- Ge₃Te₄ (space group R-3m): r²SCAN shear modulus 7 GPa, Young's modulus 19 GPa
- Cu₂RbSe₄Ta (space group Ama2): r²SCAN shear modulus 11 GPa, Young's modulus 28 GPa
- Hf₂NTi (space group R-3m): r²SCAN shear modulus 84 GPa, Young's modulus 211 GPa
- LaSc₃Te₆ (space group P2₁/m): r2SCAN+rVV10 shear modulus 26 GPa, Young's modulus 68 GPa
- Al₂GeSc (space group P4/mmm): r2SCAN+rVV10 shear modulus 48 GPa, Young's modulus 121 GPa
- Cu2CdGeSe4 (space group Pmn21): r2SCAN+rVV10 shear modulus 24 GPa, Young's modulus 65 GPa
- Be₂Mn (space group P6₃/mmc): r²SCAN shear modulus 154 GPa, Young's modulus 309 GPa
- Lu5Pd2Bi (space group I4/mcm): r2SCAN+rVV10 shear modulus 28 GPa, Young's modulus 75 GPa
- F₂O₂Sr₂ (space group C2/m): r²SCAN shear modulus 15 GPa, Young's modulus 41 GPa
- Ir₃Mg₂Ti (space group P-3m1): r²SCAN shear modulus 98 GPa, Young's modulus 252 GPa
- In₂MnTe₈Zn₄ (space group I-4m2): r2SCAN+rVV10 shear modulus 19 GPa, Young's modulus 50 GPa
- half-Heusler CoNbSb: r2SCAN+rVV10 shear modulus 60 GPa, Young's modulus 161 GPa
- Ce₃GaN (space group Pm-3m): r²SCAN shear modulus 46 GPa, Young's modulus 104 GPa
- PbAc4Se3 (space group I4/mmm): r2SCAN+rVV10 shear modulus 32 GPa, Young's modulus 82 GPa
- CaCu₂O₂ (space group I4₁/amd): r²SCAN shear modulus 31 GPa, Young's modulus 83 GPa
- Ca3Ga2Ge4O14 (space group C2): r²SCAN shear modulus 43 GPa, Young's modulus 115 GPa